With PBEsol, we obtain for diffusion of interstitial gallium in AlAs (path: the lowest for long-range travel, charge +1) (remark: not checked against measurements) a lowest principal value of the saddle's elastic dipole less the ground state's orientation average (positive if it expands the crystal) of -3.0 eV, a middle principal value of the saddle's elastic dipole less the ground state's orientation average (positive if it expands the crystal) of 0.3 eV and a highest principal value of the saddle's elastic dipole less the ground state's orientation average (positive if it expands the crystal) of 12.4 eV.
With PBEsol, we obtain for the band of the bend of OH bonded to Si (mixed with the Si-O stretch of OH bonded to Si; the 2nd highest in wavenumber of 3 such; one mode per cell) at the reacting site before the step Sn-O-H* + HfCl4 → Sn-O-HfCl3* + HCl (earlier: SnCl4 binds at O-H and loses Cl as HCl, then H2O replaces the grafted group's Cl with OH, releasing HCl (three times)) on α-cristobalite SiO2(101) with a single-silanol density of 4.9 nm⁻² (supercell cross-section 1.6 nm²) (remark: not checked against measurements; rough, from few k-points) an infrared intensity (per cell, summed over both in-plane directions) of 86 km/mol.